Simulation summary

| formula | case | theory | remark | molecular adsorption energy (negative if bound) [eV] |
|---|---|---|---|---|
| amorphous SiO2 surface bearing 4.1 OH groups per nm² | MoCl5 adsorbed, 1.45 nm² supercell | optB88-vdW//r2SCAN+rVV10 | not checked against measurements; one patch of a glass that a learned potential made; the slab has a lower form | -1.18 |